Computed values

Be4BP (space group I4_1/amd) by hybrid DFT (HSE06) → calculated smallest direct band-gap energy Eg,dir 0.13 eV
Ba3La2Sb4 (space group I4/mmm) by DFT (r2SCAN) (remark: the magnetic order is undecided) → largest atom-resolved magnetic moment 0.09 μB, magnetization 0.02 T, spin polarization ratio at the Fermi energy (absolute value) 41 %